Computed values

r2SCAN predicts that Al2O3 (space group R-3c) (corundum-type structure, in biaxial tension in (0001), equal strains in the plane, free along its normal) (remark: past the first instability in r2SCAN) has a relative volume change at 21% biaxial strain of 37.7 % and a relative volume change at 22% biaxial strain of 39.9 %.
r2SCAN predicts that an ordered alloy with carbon at a site fraction x = 1/8 on the nitrogen sublattice of aluminum nitride (space group P6₃mc) (wurtzite structure, neutral Al8N7C cell of symmetry Cm, in tension along [0001], other stresses relaxed) (remark: the cell distorts with no load, and only one orientation of that was followed; past the peak, where the crystal may have given way) has a dilatation at 3.4% applied strain in tension of 1.4 %.
r2SCAN predicts that rhodium (space group Fm3̄m) ((111)[112̄] shear at a constant hydrostatic pressure of 4 GPa, other stress components relaxed, stress and strain relative to the hydrostatic state) has a change in volume when sheared to 1.4% strain of 0.0 %, a change in volume when sheared to 3.5% strain of 0.1 %, a change in volume when sheared to 7% strain of 0.2 %, a change in volume when sheared to 10.5% strain of 0.5 %, a change in volume when sheared to 12.2% strain of 0.7 % and a change in volume when sheared to 14% strain of 0.9 %.
r2SCAN gives silicon carbide (space group P6₃mc) (4H phase, compressed in the [101̄0] direction, lateral and shear stresses relaxed) a dilatation ΔV/V_0 at an applied compressive strain of 0.8% of -0.6 %, a dilatation ΔV/V_0 at an applied compressive strain of 2% of -1.4 %, a dilatation ΔV/V_0 at an applied compressive strain of 4% of -2.8 %, a dilatation ΔV/V_0 at an applied compressive strain of 6% of -4.2 %, a dilatation ΔV/V_0 at an applied compressive strain of 8% of -5.5 % and a dilatation ΔV/V_0 at an applied compressive strain of 10% of -6.8 %.